Calculated properties

| Crystal | Symmetry | Case | Method | Average lattice thermal conductivity at room temperature from the Boltzmann transport equation with a machine-learned potential [W/m-K] | BTE-calculated κ_latt in the direction of easiest heat flow at room temperature (ML interatomic potential) [W/m-K] | κ_L along the lowest-κ direction at room temperature (MLIP, BTE) [W/m-K] | Anisotropy factor κ_lat(max)/κ_lat(min) at room temperature from the BTE with MLIP force constants | κ_L,avg (300 K, isotopically pure, BTE, MLIP) [W/m-K] | Mean relative phonon linewidth at room temperature (BTE, machine-learning potential) [%] |
|---|---|---|---|---|---|---|---|---|---|
| YCo3O6 | C2/m | temperature: 300 | Boltzmann equation in PET-MAD, on a structure that the potential relaxed and DFT didn't | 27.17 | 38.99 | 11.89 | 3.28 | 27.20 | 0.55 |